Formula & Space group & Case & Functional & Remark & Result \\
\hline
4H-SiC & P63mc & B on C's site next to interstitial O, 4H polytype, charge -1, Cs symmetry, local vibrational mode: the highest of 2, shared by the defect's O and B & HSE06 at r²SCAN's lattice & - & harmonic wavenumber 1292 cm-1 \\
a-SiO$_{2}$ surface at a coverage of 4.1 OH/nm² & - & band of the Si-O stretch of OH bonded to Si (mixed with the motion of the slab's own bonds; the higher in wavenumber of 2 such; 2 modes per cell) at the reacting site before the step O-H* + O-Hf(C5H5)(NMe2)2* → (O)2Hf(C5H5)(NMe2)* + HNMe2 (earlier: HfCp(NMe2)3 binds at O-H and loses NMe2 as HNMe2), 1.5 nm² cell & PBEsol & such values missed their lab check in r2SCAN+rVV10; one small patch, and a learned potential made the glass & harmonic wavenumber (intensity-weighted mean) 989 cm-1 \\
m-ZrO$_{2}$ & - & C on the O site complexed with Mg on the Zr site, charge +4, at a 3-fold site of O, C1 symmetry, local vibrational mode: the 2nd highest of 3 & PBEsol at r²SCAN's lattice & its lab check passed, but had no case like this & harmonic wavenumber 1422 cm-1 \\
InGaZnO4 & P2/m & Si on Ga's site next to Zn on Ga's site, Ga and Zn ordered in rows, charge 0, C1 symmetry, local vibrational mode: the 2nd highest of 4 & HSE06 at r²SCAN's lattice & its lab check passed, but had no case like this & harmonic wavenumber 872 cm-1 \\